Simulation summary

gaseous Co(CO)2(NO)(PH3), name: dicarbonyl(nitrosyl)(phosphine)cobalt by ωB97M-V//ωB97X-D3(BJ) (remark: spin-contaminated) → Co 3d share of the orbital emptied by vertical ionization 40 %, O 2p share of the orbital emptied by vertical ionization 24 %, N 2p share of the orbital emptied by vertical ionization 23 %, C 2p share of the orbital emptied by vertical ionization 8 %, root-mean-square radius of the orbital emptied by vertical ionization 1.7 Å